DFT results

| Formula | Space group | Case | Theory | Result | expt. |
|---|---|---|---|---|---|
| trirutile MgTa$_2$O$_6$(110) surface | - | - | band alignment (HSE06, as a correction to r2SCAN) | conduction-band discontinuity ΔE$_C$ relative to cubic SiC at the HSE06 level 0.15 eV; hole barrier height Φ$_h$ from cubic-phase SiC (HSE06) 2.07 eV; lower of the HSE06 electron and hole injection barriers from cubic SiC at the lowest-energy surface 0.15 eV | - |
| NbWS$_4$ | Pmmn, No. 59 | - | r2SCAN+D4 | calculated band-gap energy 0.0 eV | - |
| Mg2Ag5Al | Pbam | - | r2SCAN | magnetic moment per atom 0.0 μ_B/atom | - |
| Ag$_2$CuPSe$_4$ | I$\bar{4}$, No. 82 | H in an interstitial position ($\mathrm{H_{i}}$) | the study of a defect (r2SCAN, against HSE06's band edges) | E$_{form}$ (mid-gap Fermi level, growth conditions favoring the defect) 1.45 eV | - |
| LiCaAlF$_6$ (LiCAF) | - | - | r2SCAN | ε$_{elec}$ from r2SCAN 1.99 | - |
| InRhO3 | P21/c | - | r2SCAN | atomic volume 11 Å³ per atom | - |
| fluorite-type CoSi$_2$ | Fm$\bar{3}$m, No. 225 | - | r2SCAN+rVV10 | theoretical density 5.12 g/cm^3; signed distance to the hull of all other phases (positive above) -82 meV atom⁻¹; cohesive energy E$_c$ 5.29 eV/atom; density of states at the Fermi level 0.32 per eV per atom | density = 4.9 g/cm³ (cubic, 298 K), cohesive energy = 341.1 kcal/mol (latent heat of sublimation) |
| AlTaO4 | C2/m | interstitial N | r2SCAN | N-induced change in net cell magnetic moment (one atom added) 1 Bohr magnetons | - |
| Th2Ag | I4/mcm | (001) surface | r2SCAN+rVV10 | specific surface energy 1.4 J m⁻² | - |
| K$_2$SiSe$_3$ | P$\bar{1}$, No. 2 | - | r2SCAN+rVV10 | elastic shear modulus 9 GPa; Young modulus 23 GPa | - |
| Sc$_4$S(01$\bar{1}$2) surface | R$\bar{3}$m, No. 166 | - | r2SCAN+rVV10 | work function φ 3.2 eV | - |
| ErVO4 | I41/a | (112) surface | r2SCAN | specific surface energy 1.1 J m⁻² | - |